Task: estimate the optB88-vdW//rev-vdW-DF2 result for the reaction Ru(C2H5)Cp(CO)2* → Ru(C2H4)Cp(CO)2* + H* on Ru(10-11) (remark: the same calculation in rev-vdW-DF2 missed its lab check).
Answer: reaction barrier measured from the adsorbed reactant 0.62 eV and E$_{TS}$ relative to the gas-phase reactant -2.54 eV

Q: What does optB88-vdW//rev-vdW-DF2 give for the reaction CH3C(CH)CH2* → CH3C(CH)CH* + H* on Mo(110) (remark: the same calculation in rev-vdW-DF2 missed its lab check)?
A: The reaction barrier measured from the adsorbed reactant is 0.43 eV.